Calculated properties

With PBE+U, we obtain for orthorhombic Zr3MnO8 [Fmm2] a total magnetic moment per atom of 0.00 μ_B/atom.

Calculations on Ge3Si3N8 [Pm] (+2.4% biaxial strain in the (100) plane) with PBE+D3(BJ) yield a theoretical minimum vertical band gap of 2.928 eV.